Calculated properties

compound  space group  system  theory  remark  result
layer of O atoms adsorbed on Sc/Si-terminated ScSi(010) (lattice constants c < a < b)  -  1.16 nm² cell  rev-vdW-DF2  not checked against measurements; the surface itself rearranges  mean formation energy per adsorbate (13.8 per nm², against O2(g)) -4.31 eV
Ru interstitial in a-Ti38B25N37  -  relaxed from the largest voids, mean over sites  r2SCAN  a learned potential made the glass  Bader charge of Ru (at the easiest hop's saddle) -0.20 e; Bader volume of Ru (at the easiest hop's saddle) 17.3 Å³; magnetic moment of Ru (at the easiest hop's saddle) 0.1 μB; distance from Ru to its nearest atom (at the easiest hop's saddle) 2.04 Å
amorphous 2:1:3 indium-gallium-zinc oxide  -  O atom (bonded to 3 In and 1 Zn at 1.94 to 2.38 Å), defect-free, quenched sample 2  HSE06 on r²SCAN geometries  such values missed their lab check; a learned potential made the glass  quadrupole coupling C_Q of ¹⁷O 4.79 MHz
the gas-phase dissociative ionization e⁻ + 2-C4F8 → CF3CFCF + CF3⁺ + 2 e⁻  -  parent molecule: (E)-octafluoro-2-butene  ωB97M-V//ωB97X-D3(BJ)  -  thermochemical threshold energy at 0 K 13.42 eV
SiO2(101) surface (α-cristobalite) bearing 4.9 OH/nm² as single silanols  -  reaction O-SiH2I* + NH3 → O-SiH2(NH2)* + HI (co-reactant's ligand exchange; following O-H* + SiH2I2 → O-SiH2I* + HI; the grafted Si is bonded to one O of the surface), 1.63 nm² cell  HSE06-D3(BJ)//r²SCAN+rVV10  not checked against measurements  adsorption energy before reaction (negative if bound) -0.70 eV; reaction energy (from the separated reactants to the separated products) 0.13 eV; reaction energy (from the separated reactants to the adsorbed products, before desorption) -0.31 eV; desorption energy of the gaseous product 0.45 eV
OH⁻ formation from gaseous Zn(OH)2 by electron-induced ion-pair dissociation, leaving Zn(OH)⁺  -  -  ωB97M-V//ωB97X-D3(BJ)  not checked against measurements  thermochemical threshold energy at 0 K 11.13 eV
clean (010)-oriented NiSi surface (Pnma convention, b shorter than a and c)  -  I atom (bonded to Si of the surface) of reacted HI (split into I (on Si) and H (on Si)), coverage 0.89 per nm²  RPBE ΔSCF on r²SCAN+rVV10 geometries  its lab check passed, but had no case like this; the thin slab distorts; the surface is metastable, as it has a lower form; other products may be lower  core-level I 3d5/2 binding energy (from the Fermi level, calibrated to one measured line) 619.26 eV
initially bare W(110), then modified (added H: 14.2 per nm²)  -  recoil ejection of W from the surface, kick along the outward normal to the W atom, which has 10 W-W and 3 W-H bonds to the surface and lies 1.10 Å below the highest atom, 0.85 nm² cell at 0 K, one trajectory after a recoil of 11.39 eV  r²SCAN molecular dynamics  -  force pulling the W back (at 170.9 fs) 0.95 eV/Å; force pulling the W back (at 227.29 fs) 0.47 eV/Å; force pulling the W back (at 296.69 fs) 0.20 eV/Å
bilayer α-In2Se3 (tetrahedral sides facing each other) sliding from AcBbA BcCaB to AcBbA CaAbC stacking  -  at -1% biaxial strain, sites lettered from the bottom, anions in capitals  LDA  not checked against measurements; a layer's own planes slip at some shifts, so it may keep its form only by symmetry; the LDA lacks long-range dispersion  interlayer binding energy 9.94 meV/Å²
gas-phase dissociative ionization e⁻ + HfCl(OEt) → Hf(OEt) + Cl⁺ + 2 e⁻  -  -  CCSD(T)//ωB97X-D3(BJ)  not checked against measurements; the spin-orbit correction may lower a closed shell slightly too much  thermochemical threshold energy at 0 K 18.14 eV
cubic ZnTe  F-43m  1/2[110](001) slip, between atomic planes 1.53 Å apart  r2SCAN  not checked against measurements  unstable stacking fault energy (also relaxed sideways) 1391 mJ/m²; fraction of the slip at the energy's maximum (also relaxed sideways) 0.5
m-ZrO2  -  Cl replacing O (ClO), charge 0, spin 1/2, on the O site with 3 Zr at a mean 2.09 Å, about C1 symmetry, nucleus: Zr with 7 O at 2.06 to 2.28 Å, 3.12 Å from the atom with the most spin  HSE06  -  net spin on the atom (in its Voronoi cell) 0.169 electrons; net s spin on the atom (in its PAW sphere) 0.012 electrons; net p spin on the atom (in its PAW sphere) 0.001 electrons; net d spin on the atom (in its PAW sphere) 0.117 electrons; net f spin on the atom (in its PAW sphere) 0.001 electrons
bare Mo(110)  -  reaction ZnEt2 → ZnC2H5* + C2H5* (ZnEt2 = diethylzinc), 1.12 nm² cell, gas at 10 Pa  transition-state theory on r²SCAN+rVV10  this method missed its lab check on sticking probabilities; from a constrained structure, not a true saddle; with estimated vibrations  log10 of the net rate per site in s⁻¹, ignoring competing reactions (150 °C) -14.3; log10 of the net rate per site in s⁻¹, ignoring competing reactions (250 °C) -9.2; log10 of the net rate per site in s⁻¹, ignoring competing reactions (350 °C) -5.7; log10 of the net rate per site in s⁻¹, ignoring competing reactions (450 °C) -3.2
hexagonal Ti  P63/mmc  O interstitial migration, in the slowest direction, nearly isotropic  r²SCAN + harmonic transition-state theory  this method missed its lab check on diffusivities  log10 of the diffusivity in m²/s (100 °C) -36.4; log10 of the diffusivity in m²/s (400 °C) -22.9; log10 of the diffusivity in m²/s (800 °C) -16.6; activation energy of diffusion (Arrhenius slope at 400 °C) 2.25 eV; log10 of the diffusion prefactor D0 in m²/s (400 °C) -6.1
tetragonal Os2Al3  I4/mmm  averaged over orientations, single crystal with fully diffuse surfaces  r²SCAN+SOC + a Boltzmann size-effect model  not checked against measurements; its bulk resistivity comes from a calculation that missed its lab check  square-wire resistivity at 295 K (5 nm wide) 84.4 μΩ cm; square-wire resistivity at 295 K (10 nm wide) 57.2 μΩ cm; square-wire resistivity at 295 K (20 nm wide) 43.7 μΩ cm; square-wire resistivity at 295 K (50 nm wide) 36.1 μΩ cm
3C-SiC  F-43m  defect pair of B replacing C and N replacing C (BC–NC), in its lowest form at each charge  HSE06  not checked against measurements  change in formation energy at a hydrostatic volume change of -1.5% (charge +1, Fermi level at the valence band top) 41 meV; change in formation energy at a hydrostatic volume change of +1.5% (charge +1, Fermi level at the valence band top) -42 meV; change in formation energy at -2% biaxial strain in the (001) plane in the most favourable orientation (charge +1, Fermi level at the valence band top) 34 meV; change in formation energy at +2% biaxial strain in the (001) plane in the most favourable orientation (charge +1, Fermi level at the valence band top) -13 meV; change in formation energy at -1% strain under uniaxial stress along [110] in the most favourable orientation (charge +1, Fermi level at the valence band top) 14 meV; change in formation energy at +1% strain under uniaxial stress along [110] in the most favourable orientation (charge +1, Fermi level at the valence band top) -2 meV
atomic Cl adsorbed on fluorinated monoclinic HfO2(-111), with 18.3 F per nm²  -  coverage 0.76 per nm²  HSE06-D3//r²SCAN+rVV10  not checked against measurements; the surface is metastable, as it has a lower form; a bond of the surface opens  adsorption energy (negative if bound) -0.38 eV; adsorption energy (against half a free Cl2 molecule) 0.94 eV
*CH3C(O)CHCCH → *CH3CCHCCH + *O on the Al/Ir-terminated IrAl(110) facet  -  -  optB88-vdW//rev-vdW-DF2  not checked against measurements  reaction energy (each species adsorbed separately) 0.13 eV
gas-phase reaction cyclo[CH(CH2CH3)CH2CH2CH2CH2] → cyclo[C(CH2CH3)CH2CH2CH2CH] + H2  -  -  optB88-vdW//PBE0-D3(BJ)  not checked against measurements  reaction enthalpy at 298 K 89.1 kJ/mol
amorphous 1:2:1 indium-gallium-zinc oxide  -  O atom (neighbours Ga at 1.85 Å (which has 4 O), Ga at 1.88 Å (4 O), Zn at 2.05 Å (5 O); 2.89 Å from the defect) at an O vacancy holding one H (charge 0; as H on metal; the missing O was bonded to 1 In and 2 Ga; nearest metals In at 1.7 Å, Ga at 1.8 Å, In at 2.7 Å, Ga at 2.8 Å and Ga at 3.3 Å)  LAK on r²SCAN geometries  a learned potential made the glass; it may ionize in a larger cell; this form is never the stable one in HSE06  net s spin on the atom (in its PAW sphere) 0.011 electrons; net p spin on the atom (in its PAW sphere) 0.062 electrons
bare anatase TiO2(101)  -  etch step Br2(g) → Br (on 1 O) + Br (on 1 Ti) (Br2 breaking its Br-Br bond), 1.16 nm² cell  r²SCAN+rVV10  not checked against measurements; a lower path may exist  activation barrier (from the adsorbed state) 1.10 eV; transition-state energy (relative to the separated reactants) 0.59 eV; reverse barrier 0.36 eV; overall barrier (largest rise from any state to a later one) 1.10 eV
the gas-phase ion-pair formation e⁻ + ReOCl2 → ReOCl⁺ + Cl⁻ + e⁻  -  -  ωB97M-V//ωB97X-D3(BJ)  not checked against measurements  thermochemical threshold energy at 0 K 9.82 eV
gas-phase dissociative ionization e⁻ + TeCl(NEtMe) → TeCl⁺ + NEtMe + 2 e⁻  -  -  CCSD(T)//ωB97X-D3(BJ)  not checked against measurements  thermochemical threshold energy at 0 K 10.87 eV
underdense amorphous InGaZnO4 of density 4.75 g/cm³  -  O atom (bonded to 2 In and 1 Zn; 3.49 Å from the defect) at interstitial H (charge -1; as H on metal; nearest metals Ga at 1.7 Å, Zn at 1.8 Å, Ga at 3.1 Å, In at 3.4 Å and In at 3.5 Å)  LAK on r²SCAN geometries  such values missed their lab check; a learned potential made the glass; usually not the lowest form at this charge  quadrupole coupling C_Q of ¹⁷O 3.92 MHz
tetragonal (P42/nmc) HfO2 with Al on 3.12% of the cation sites, Gd on 3.12% of the cation sites and compensating vacancies on 1.56% of the O sites  -  stress-free, one quasi-random Hf30AlGdO63 cell  r²SCAN+rVV10  the tetragonal cell is distorted, and is tetragonal only on average  effective coordination number of O 3.2; mean bond length of O 2.119 Å
HN(CH3)2 adsorbed on the Al-terminated RuAl(100) surface  -  -  rev-vdW-DF2  -  zero-point energy change on adsorption 0.07 eV; net Bader charge on the adsorbate -0.14 e; work function change on adsorption (one adsorbate per 1.07 nm²) -0.79 eV; highest harmonic wavenumber of the adsorbate 3268 cm-1
neutral Mg atom interacting with a neutral Re atom in vacuum  -  lowest electronic state found, spin-unrestricted  scalar-relativistic Hartree-Fock  unlike r2SCAN's  net number of unpaired spins (0.5 Å apart) 3; net number of unpaired spins (1 Å apart) 3; net number of unpaired spins (1.2 Å apart) 3; net number of unpaired spins (1.3 Å apart) 3; net number of unpaired spins (1.8 Å apart) 5; net number of unpaired spins (2 Å apart) 5
gaseous Hf(OMe)4(CO)  -  name: carbonyltetramethoxohafnium  ωB97M-V//ωB97X-D3(BJ)  not checked against measurements  vertical ionization energy 9.55 eV; adiabatic ionization energy 8.69 eV; adiabatic electron affinity 0.33 eV; anion vertical detachment energy 1.71 eV
Co interstitial in a-Si3N4  -  charge +1, mean over cells  HSE06 on r²SCAN geometries  not checked against measurements; a learned potential made the glass; the guest binds to a flaw of the glass in some cells; a lower path may be missing  barrier to migrate 10 Å from its lowest site 2.61 eV
gas-phase BFI2 fragmenting into BFI and atomic iodine  -  -  B2GP-PLYP-D3(BJ)//ωB97X-D3(BJ)  not checked against measurements  bond dissociation energy at 0 K 3.36 eV
amorphous 2:1:2 indium-gallium-zinc oxide  -  hydroxyl's H at an O vacancy holding two H (charge +2)  r2SCAN  such values missed their lab check, which had only other elements; a learned potential made the glass; some sites aren't minima in HSE06  size of the quadrupole coupling C_Q of ²H (mean over 4 sites) 0.196 MHz; size of the quadrupole coupling C_Q of ²H (lowest of 4 sites) 0.153 MHz; size of the quadrupole coupling C_Q of ²H (highest of 4 sites) 0.235 MHz; scatter (1σ) of the size of the quadrupole coupling C_Q of ²H (over 4 sites) 0.036 MHz
gaseous TeI2⁺  -  doublet, cation of: tellurium diiodide  ωB97X-D3(BJ)  -  zero-point energy 0.036 eV